Simulation summary

With r2SCAN+rVV10, we obtain for monoclinic KGeAsSe₃ (P2₁/m, No. 11) a Ge–Se nearest-neighbor distance of 2.48 angstrom, an As–Se nearest-neighbor distance of 2.52 angstrom and a K–Se nearest-neighbor distance of 3.32 angstrom.
Calculations on triclinic Ta₄Nb₂W₅ (P-1, No. 2) with DFT-r2SCAN yield a Ta–W nearest-neighbor distance of 2.74 angstrom, a W–W nearest-neighbor distance of 2.76 angstrom and a Nb–W nearest-neighbor distance of 2.77 angstrom.
With DFT-r2SCAN, we obtain for tetragonal CaIn₁₅Sn₄ (P4/mmm, No. 123) an In–Sn nearest-neighbor distance of 3.16 angstrom, an In–In nearest-neighbor distance of 3.26 angstrom and a Ca–In nearest-neighbor distance of 3.33 angstrom.
With DFT-r2SCAN, we obtain for SrIrCuSi2 (I-4m2) a Cu–Si nearest-neighbor distance of 2.40 angstrom, an Ir–Si nearest-neighbor distance of 2.40 angstrom and a Sr–Si nearest-neighbor distance of 3.22 angstrom.